DFT results

## SnS-type SnSe monolayer, at -2% strain along the armchair axis with the other axis held, in a form with no polar shift, on the polar form's lattice
HSE06 on r2SCAN+rVV10 geometries results
remark: not checked against measurements
energy relative to the polar phase: 36.00 meV per 4-atom cell

## SnS-type GeS monolayer, in a form with the polar displacement turned along the zigzag axis, on the polar form's lattice
r2SCAN+rVV10 results
remark: not checked against measurements
energy relative to the polar phase: 848.05 meV per 4-atom cell